Simulation summary

Pd at the Σ5 (001) twist grain boundary in bcc Mo, substituting on the most open Mo site, one solute atom per 0.99 nm²
functional: r²SCAN
remark: this method missed its lab check
segregation energy relative to a substitutional site in bulk Mo (negative = favorable segregation): -1.05 eV